First-principles data

With SevenNet-l3i5 (machine-learned potential), we obtain for Y4PTe3 (Pm-3m, No. 221) a bulk modulus of 65 GPa.